DFT results

- double perovskite Gd2NiO6Ru: r2SCAN+U largest atomic magnetic moment 6.86 μ_B, saturation magnetisation μ_0M_s 0.00 T, lowest energy among non-FM spin configurations, referenced to FM -17 meV per magnetic atom
- MnP-type FeS (Pnma): DFT (r2SCAN) largest atomic magnetic moment 3.18 μ_B, saturation magnetisation μ_0M_s 0.00 T, unsigned degree of spin polarisation at EF 0.0 %, lowest energy among non-FM spin configurations, referenced to FM -184 meV per magnetic atom [experimental value: FeS (hexagonal): ordered moment 4 μB (for Fe, neutron diffraction)]
- Mn4P3Tl (P4/mmm): DFT (r2SCAN) largest atomic magnetic moment 3.72 μ_B, saturation magnetisation μ_0M_s 0.00 T, lowest energy among non-FM spin configurations, referenced to FM -269 meV per magnetic atom
- Cs2TcBr5 (P4/mmm): r2SCAN+rVV10 largest atomic magnetic moment 2.79 μ_B, saturation magnetisation μ_0M_s 0.00 T, lowest energy among non-FM spin configurations, referenced to FM -97 meV per magnetic atom
- Cl6Cs2Mn (Fm-3m): r2SCAN+U+rVV10 largest atomic magnetic moment 3.17 μ_B, saturation magnetisation μ_0M_s 0.00 T, lowest energy among non-FM spin configurations, referenced to FM -2 meV per magnetic atom
- Br6FeTh (P-1): r2SCAN+U largest atomic magnetic moment 3.65 μ_B, saturation magnetisation μ_0M_s 0.00 T, lowest energy among non-FM spin configurations, referenced to FM -1 meV per magnetic atom
- AuCo4Lu (F-43m): DFT (r2SCAN) largest atomic magnetic moment 1.86 μ_B, saturation magnetisation μ_0M_s 0.91 T, unsigned degree of spin polarisation at EF 66 %, lowest energy among non-FM spin configurations, referenced to FM 73 meV per magnetic atom
- BaLaNiO4 (I4mm): r2SCAN+U (remark: the magnetic order is undecided) largest atomic magnetic moment 1.25 μ_B, saturation magnetisation μ_0M_s 0.12 T, unsigned degree of spin polarisation at EF 100 %, lowest energy among non-FM spin configurations, referenced to FM 0.0 meV per magnetic atom
- Na4EuSi2Te6 (C2/m): DFT (PBE) largest atomic magnetic moment 6.88 μ_B, saturation magnetisation μ_0M_s 0.20 T, lowest energy among non-FM spin configurations, referenced to FM 0.0 meV per magnetic atom
- CrFe3Mg2O8 (R-3m): r2SCAN+U largest atomic magnetic moment 4.02 μ_B, saturation magnetisation μ_0M_s 0.93 T, lowest energy among non-FM spin configurations, referenced to FM -27 meV per magnetic atom
- FeO7SnY2 (Imma): r2SCAN+U largest atomic magnetic moment 3.63 μ_B, saturation magnetisation μ_0M_s 0.35 T, unsigned degree of spin polarisation at EF 100 %, lowest energy among non-FM spin configurations, referenced to FM 28 meV per magnetic atom
- CoF4N2O2 (Cm): r2SCAN+U+rVV10 largest atomic magnetic moment 3.06 μ_B, saturation magnetisation μ_0M_s 0.00 T, lowest energy among non-FM spin configurations, referenced to FM -85 meV per magnetic atom